Computed values

We ran HSE06 on the (100) face of cobalt palladium arsenide (CoPdAs6) (C2/m) (thickness t = 8.4 Å) and found that its work function φ is 4.72 eV.
When Ga4B2P4SbAs (C222) is calculated with r2SCAN, the volume per atom is 18.7 Å³/atom.
We ran LDA on ordered Hf0.5Zr0.5N (P-6m2) and found that its DOS within ~0.4 eV of EF is 0.258 states/eV per atom.
When the (001) face of hafnium chromium phosphide (HfCrP) (Pnma) (thickness t = 14.9 Å) is calculated with vdW-DF-cx, the magnetization M is 0.13 Bohr magnetons per atom.
When a neutral Y interstitial (Y_i) in lanthanum yttrium oxide (La2Y2O) (P4/mmm) (30-atom simulation cell, with respect to the elemental phases) is calculated with r2SCAN, the E_form is 3.78 eV.
When B at the C position (B_C) (site 1 of 2) in ruthenium tetracarbonyl (Ibam) (substitution level 1/16) is calculated with LDA, the calculated maximum gap around the Fermi energy is 2.154 eV and the calculated HOMO-LUMO energy gap ΔEHL is 0.000 eV.
When the (110) face of potassium hafnium oxide (KHfO3) (C2/c) (thickness t = 7.7 Å) is calculated with PBEsol, the calculated Eg (direct) is 2.906 eV.
When a neutral In vacancy (V_In) in ordered In0.25Ga0.25Al0.5P (P2221) (32-atom simulation cell, with respect to the elemental phases) is calculated with HSE06 (remark: doubtful: it includes the strain energy of another functional's geometry), the E_form is 5.06 eV.
When intermetallic Nb5Pt (Cmmm) is calculated with MACE-MPA-0 (machine-learned potential), the volume per atom is 17.7 Å³/atom.
When the (110) face of intermetallic Zr4PtCu (P4/mmm) (thickness t = 9.3 Å) is calculated with PBEsol, the work function φ is 3.83 eV.
When the (100) face of iron monoboride (Cmcm) (thickness t = 4.2 Å) is calculated with PBEsol, the surface formation energy is 3.68 J m⁻².
When S at the P position (S_P) (site 2 of 3) in In4Al2P3As3 (Pmm2) (substitution level 1/6) is calculated with MS-B86bl (remark: doubtful: it includes the strain energy of another functional's geometry), the substitution energy is 0.60 eV.
When a neutral S vacancy (V_S) (site 2 of 3) in TiPtS3Se (Cm) (36-atom simulation cell, with respect to the elemental phases) is calculated with rev-vdW-DF2 (remark: doubtful: it includes the strain energy of another functional's geometry), the E_form is 2.02 eV.
When magnesium silicide (Mg9Si5) (P63/m) is calculated with LDA, the DOS within ~0.4 eV of EF is 0.127 states/eV per atom.
We ran PBEsol on Cd substituting for Al in GaAl2C (P63/mmc) (1 in 36) and found that its DOS within ~0.4 eV of EF is 0.275 states/eV per atom.
We ran HSE06 on Li substituting for Pb (site 3 of 4) in Pb8S6SeTe (P2/m) (1 in 16) and found that its calculated maximum gap around the Fermi energy is 0.575 eV and its calculated HOMO-LUMO energy gap ΔEHL is 0.000 eV.
We ran PBEsol on Sb at the Ge position (Sb_Ge) in zirconium rhodium germanide (Zr4RhGe) (I422) (substitution level 1/4) and found that its DOS within ~0.4 eV of EF is 0.994 states/eV per atom.
We ran r2SCAN on intermetallic Sc3RuGa2Zn3 (P-62m) and found that its elastic modulus C33 is 126.8 GPa, its elastic modulus C44 is 53.51 GPa, its Poisson's ratio (Voigt–Reuss–Hill average) is 0.340, its polycrystalline P-wave velocity is 4.828 km/s, its isotropic aggregate VS is 2.380 km/s and its Debye temperature ΘD from the average sound velocity is 307.8 K.
When the (111) surface of Ti3In (Pm-3m) (9.5 Å film) is calculated with HSE03 (remark: doubtful: it includes the strain energy of another functional's geometry), the surface formation energy is 1.76 J m⁻².
We ran mBEEF on Nb substituting for Sc in MgSc2Si2 (P4/mbm) (1 in 12) and found that its DOS within ~0.4 eV of EF is 0.343 states/eV per atom.
We ran HSE06 on intermetallic CaAuAl (Pnma) and found that its DOS within ~0.4 eV of EF is 0.340 states/eV per atom.
We ran r2SCAN+SOC on a neutral Ta vacancy in TaIr2Ga (P4/mmm) (32-atom cell, from the pure elements) and found that its E_form is 3.10 eV.
When Pd at the Ir position (Pd_Ir) in intermetallic ZrIr2Zn (Fm-3m) (substitution level 1/16) is calculated with mBEEF, the DOS within ~0.4 eV of EF is 0.305 states/eV per atom.
We ran MACE-MPA-0 (machine-learned potential) on intermetallic La2CoIr3 (R-3m) and found that its formation energy per atom is -0.58 eV per atom.